Simulation summary

monoclinic Y$_2$Se$_3$ (space group #15)
functional: PET-OMat-S (machine-learned potential)
bulk modulus K: 46 GPa

orthorhombic Ni$_5$ZnAl$_2$ (space group #65)
functional: SevenNet-l3i5 (machine-learned potential)
bulk modulus K: 181 GPa

tetragonal Na$_2$GaAlO$_4$ (space group #82)
functional: PET-MAD-S 1.6 (machine-learned potential)
bulk modulus K: 79 GPa

orthorhombic Al$_4$AsSb$_3$ (space group #38)
functional: PET-OMat-S (machine-learned potential)
bulk modulus K: 52 GPa